In2Ga2Se3Te (space group Fmm2) (+5.4% shear strain between [010] and [001]) was studied in vdW-DF-C09, where its energy relative to the unstrained cell equals 3.399 meV/atom and its shear stress equals 0.812 GPa.